Calculated properties

rock-salt ScS, barium on the scandium site (Ba_{Sc}), 1/16 substitution
functional: PBEsol
DOS within ~0.4 eV of EF: 0.532 states/eV per atom

Sc₄ZrCu (P4/mmm), neutral interstitial nitrogen (Nᵢ), calculated in a cell of 24 atoms
functional: r2SCAN
DOS within ~0.4 eV of EF: 1.107 states/eV per atom

PtPd₄Ni₄ (I4/mmm), gold on the nickel site (Au_{Ni}), 1/12 substitution
functional: r2SCAN
DOS within ~0.4 eV of EF: 0.907 states/eV per atom
spin polarisation in the vicinity of the Fermi level: -67.05 %
total spin moment ms of the cell: 15.67 μB
max. atomic spin moment ms: 1.088 μB

ordered Ta₀.₈Nb₀.₂N (Cm)
functional: r2SCAN
DOS within ~0.4 eV of EF: 0.054 states/eV per atom

CaNi₄Au₈ (C2/m)
functional: PBEsol
DOS within ~0.4 eV of EF: 0.759 states/eV per atom

Pt₂Pd₈Bi (P1̄)
functional: r2SCAN
DOS within ~0.4 eV of EF: 1.169 states/eV per atom

Ti5Si3 (P63/mcm), In substituting for Si, 1 in 12
functional: r2SCAN
DOS within ~0.4 eV of EF: 0.652 states/eV per atom

α-SnO (P4/nmm)
functional: TM
DOS within ~0.4 eV of EF: 0.059 states/eV per atom

4H-Ag (P6₃/mmc)
functional: BEEF-vdW
DOS within ~0.4 eV of EF: 0.274 states/eV per atom

B11 TiAu (P4/nmm), iron on the titanium site (Fe_{Ti}), 1/16 substitution
functional: r2SCAN
DOS within ~0.4 eV of EF: 0.582 states/eV per atom
spin polarisation in the vicinity of the Fermi level: 6.41 %
total spin moment ms of the cell: 3.716 μB
max. atomic spin moment ms: 3.229 μB

FeZnSnO₄ (Imma)
functional: PBEsol
DOS within ~0.4 eV of EF: 0.367 states/eV per atom
spin polarisation in the vicinity of the Fermi level: -93.21 %
max. atomic spin moment ms: 3.532 μB

CaNi₂In₂ (I4/mmm), neutral calcium-on-indium antisite (Ca_{In}), calculated in a cell of 25 atoms
functional: r2SCAN
DOS within ~0.4 eV of EF: 0.588 states/eV per atom

Zr6BI12 (R-3)
functional: r2SCAN
DOS within ~0.4 eV of EF: 0.170 states/eV per atom

ordered Hf₃In₀.₅Al₀.₅ (P4/mmm), neutral aluminum-on-hafnium antisite (Al_{Hf}) (next to 4 Al and 8 Hf), calculated in a cell of 32 atoms
functional: vdW-DF3-opt2
DOS within ~0.4 eV of EF: 0.860 states/eV per atom

La₃FeAl₃Si₂ (P31m), arsenic on the silicon site (As_{Si}), 1/6 substitution
functional: r2SCAN
DOS within ~0.4 eV of EF: 0.485 states/eV per atom

gamma TiAl
functional: OFR2
DOS within ~0.4 eV of EF: 0.847 states/eV per atom